Simulation summary

## amorphous InGaZnO4 of low density (5.53 g/cm³), Zn atom (bonded to 4 O at 1.88 to 2.02 Å), defect-free, quenched sample 6
HSE06 on r²SCAN geometries results
remark: such values missed their lab check; a learned potential made the glass
C_Q(⁶⁷Zn): 25.6 MHz